S_P-Va_P in zincblende InP (charge +1, spin 1/2, about C1 symmetry, nucleus: P with 4 In at 2.55 to 2.57 Å, 2.57 Å from the atom with the most spin) was studied in DD-PBE0 on HSE06 geometries (remark: this charge is never the stable one; the isotropic part lacks core polarization), where its isotropic ³¹P hyperfine coupling a equals 112 MHz and its axial ³¹P hyperfine coupling b (A∥ = a + 2b) equals 17.7 MHz.
S on P's site next to a vacancy of Ga in zinc-blende GaP in F-43m (charge -1, spin 1/2, about Cs symmetry, nucleus: P with 4 Ga at 2.36 to 2.41 Å, 3.98 Å from the atom with the most spin, mean of 2 alike) was studied in PBEsol on HSE06 geometries (remark: the isotropic part lacks core polarization; in a test radical the isotropic part was over 25% off the all-electron value), where its isotropic ³¹P hyperfine coupling a equals 30.8 MHz and its axial ³¹P hyperfine coupling b (A∥ = a + 2b) equals 15.3 MHz.
B_C-P_Si in 3C-SiC (3C polytype, charge +1, spin 1/2, about Cs symmetry, nucleus: P with 3 C at 1.83 Å and 1 B at 1.86 Å, part of the defect, 1.86 Å from the atom with the most spin) was studied in r2SCAN on HSE06 geometries (remark: probably depends on the cell's size; the isotropic part lacks core polarization), where its isotropic ³¹P hyperfine coupling a equals -39.2 MHz and its axial ³¹P hyperfine coupling b (A∥ = a + 2b) equals -1.68 MHz.
P on Si's site next to P on Si's site in HfSiO4 in I41/amd (charge +1, spin 1/2, about C1 symmetry, nucleus: P with 4 O at 1.60 to 1.68 Å, part of the defect and with the most spin) was studied in DD-PBE0 on HSE06 geometries (remark: this charge is never the stable one; the isotropic part lacks core polarization), where its isotropic ³¹P hyperfine coupling a equals 2980 MHz and its axial ³¹P hyperfine coupling b (A∥ = a + 2b) equals 132 MHz.